Computed values

According to harmonic transition-state theory on r²SCAN+rVV10//rev-vdW-DF2, Ti–ring bond cleavage on Al-terminated Al₃Ti(110) (Ti(cyclo[CCHCHCHCHCH])* → Ti* + cyclo[CCHCHCHCHCH]*) (remark: the same calculation in rev-vdW-DF2 missed its lab check on barriers; the saddle has no imaginary mode on a rigid slab; the program warned about an electronic state) has a log10 k_b (s⁻¹ per site, unit coverages) at 300 °C of 9.6.
At the harmonic transition-state theory on r²SCAN+rVV10//rev-vdW-DF2 level, the reaction Si3H8* → SiH3SiH2SiH2* + H* on Mo/Si-terminated tetragonal MoSi2(110) (remark: the same calculation in rev-vdW-DF2 missed its lab check on barriers; a bond is so stretched that an adsorbate may be little more than its pieces; it probably has a faster way to split) shows a log10 k_b (s⁻¹ per site, unit coverages) at 300 °C of 2.0.